When In3BP4 (space group Pmm2) is calculated with PET-OMAD-S (machine-learned potential), the θD from the mean sound velocity is 339.1 K.
We ran PBEsol on Ni1 Ru1 Si1 (space group Pnma) and found that its θD from the mean sound velocity is 496.1 K.
When Hf1 P2 Y1 (space group R-3m) is calculated with PBEsol, the θD from the mean sound velocity is 404.4 K.
We ran SevenNet-0 (machine-learned potential) on Cd2 Cu1 Mg1 O4 (space group Cmmm) and found that its θD from the mean sound velocity is 385.9 K.
When As6 Ca3 Hf2 Y1 (space group C2/m) is calculated with PBEsol, the θD from the mean sound velocity is 302.4 K.
When Bi2 Cs1 Cu1 K4 (space group R-3m) is calculated with PET-OMat-S (machine-learned potential), the θD from the mean sound velocity is 105.8 K.
When Mo1 Rh2 (space group Pnma) is calculated with PBEsol, the θD from the mean sound velocity is 494.4 K.
When Sc2SbSe (space group Pmmn) is calculated with PBEsol, the θD from the mean sound velocity is 343.9 K.